Computed values

Cu2STe (P-4m2, tetragonal), ε_biax = +2.4% in the (100) plane | r2SCAN-L | density of states within about 0.2 eV of the Fermi energy: 0.699 states/eV per atom | average band velocity magnitude at E_F: 4.230 10⁵ m/s | E_strain: 6.686 meV/atom | mean in-plane stress (negative in compression): 1.925 GPa